Computed values

PBE+D3(BJ) run on ordered In0.5Ga0.5Se (space group No. 160) finished: direction-averaged hole mass mh (harmonic mean) = 0.125 m_0, Voigt–Reuss–Hill shear modulus = 17.37 GPa, Young's modulus (Voigt–Reuss–Hill average) = 43.30 GPa, elastic constant C11 = 75.39 GPa, elastic constant C12 = 21.49 GPa
r2SCAN meta-GGA run on rhombohedral AlBiO3 (space group No. 161), (0001) in-plane biaxial strain of -3% finished: direction-averaged hole mass mh (harmonic mean) = 1.862 m_0
GFN1-xTB (tight binding) run on gamma-CuI (space group F-43m), +2% biaxial strain in the (111) plane finished: direction-averaged hole mass mh (harmonic mean) = 0.908 m_0, strain-induced change in total energy = 6.629 meV atom⁻¹, average of the two in-plane principal stresses (tension taken as positive) = 1.765 GPa; vs expt.: unstrained CuI (γ, F-43m): hole mass 1.4 m_e
GLLB-SC run on ordered GaP0.5As0.5 (space group No. 6), (010) in-plane biaxial strain of -1.2% finished: direction-averaged hole mass mh (harmonic mean) = 0.212 m_0
DFT (PBEsol) run on Ba2ScNbO6 (space group Pmm2), +2.4% biaxial strain in the (010) plane, other dimensions held (remark: doubtful) finished: direction-averaged hole mass mh (harmonic mean) = 1.639 m_0
GLLB-SC run on B2NP (space group P-6m2), at 1 GPa finished: direction-averaged hole mass mh (harmonic mean) = 0.100 m_0
PBE+U run on CdPbSSe (space group No. 156) finished: direction-averaged hole mass mh (harmonic mean) = 0.672 m_0
DFT (PBEsol) run on Cd3HgS3Se (space group No. 6), ε = +3% along [001], all other strain components zero (remark: doubtful: the gap is so narrow that the bands may be inverted) finished: direction-averaged hole mass mh (harmonic mean) = 0.117 m_0
r2SCAN meta-GGA run on ScTaO4 (scandium tantalate) (space group No. 119) finished: direction-averaged hole mass mh (harmonic mean) = 1.732 m_0
DFT (PBEsol) run on ordered Cd0.5Zn0.5S (space group No. 6), (001) in-plane biaxial strain of -0.75% finished: direction-averaged hole mass mh (harmonic mean) = 0.363 m_0, strain-induced change in total energy = 1.124 meV atom⁻¹, average of the two in-plane principal stresses (tension taken as positive) = -0.905 GPa
DFT (PBEsol) run on ordered Mg0.4Zn0.6O (space group No. 8), [010], [001] shear strain component = +1.5% finished: direction-averaged hole mass mh (harmonic mean) = 0.773 m_0, strain-induced change in total energy = 0.300 meV atom⁻¹, tangential stress = 0.542 GPa
LAK run on BiSb3Se6 (space group No. 160) (remark: doubtful: the gap is so narrow that the bands may be inverted) finished: direction-averaged hole mass mh (harmonic mean) = 0.085 m_0
WC run on SnO2 (tin dioxide) (space group No. 180) (remark: doubtful) finished: direction-averaged hole mass mh (harmonic mean) = 5.234 m_0
DFT (PBEsol) run on AlBN2 (space group No. 156), (0001) in-plane biaxial strain of +1% finished: direction-averaged hole mass mh (harmonic mean) = 0.815 m_0, strain-induced change in total energy = 2.656 meV atom⁻¹, average of the two in-plane principal stresses (tension taken as positive) = 5.321 GPa
rev-vdW-DF2 run on Al2As3B4N3 (space group No. 38), lattice fixed to that of Al2B4N3P3 finished: direction-averaged hole mass mh (harmonic mean) = 0.493 m_0
DFT (PBEsol) run on MgZnW2O8 (space group P2), -1% biaxial strain in the (001) plane (remark: doubtful) finished: direction-averaged hole mass mh (harmonic mean) = 2.194 m_0
DFT (PBEsol) run on A-lanthana, (0001) in-plane biaxial strain of +1.6% finished: direction-averaged hole mass mh (harmonic mean) = 1.700 m_0, strain-induced change in total energy = 5.530 meV atom⁻¹, average of the two in-plane principal stresses (tension taken as positive) = 3.504 GPa
DFT (PBE) run on TlPbI3 (space group Cmcm) finished: direction-averaged hole mass mh (harmonic mean) = 0.810 m_0
LAK run on ordered Ge0.75Si0.25O2 (space group No. 10) finished: direction-averaged hole mass mh (harmonic mean) = 1.314 m_0
DFT (PBEsol) run on LaYO3 (lanthanum yttrium oxide) (space group No. 12), (001) in-plane biaxial strain of -3% finished: direction-averaged hole mass mh (harmonic mean) = 1.845 m_0, strain-induced change in total energy = 23.79 meV atom⁻¹, average of the two in-plane principal stresses (tension taken as positive) = -8.724 GPa
DFT-LDA run on GaInO6Sc2 (space group No. 146) (remark: doubtful) finished: direction-averaged hole mass mh (harmonic mean) = 1.704 m_0
revTPSS run on stishovite (silica) finished: direction-averaged hole mass mh (harmonic mean) = 1.206 m_0
GFN1-xTB (tight binding) run on Ge2Si3 (space group C2/m) finished: direction-averaged hole mass mh (harmonic mean) = 0.209 m_0
rSCAN run on SnO (space group Pmn21), +2% uniaxial strain along [001], other dimensions held finished: direction-averaged hole mass mh (harmonic mean) = 0.836 m_0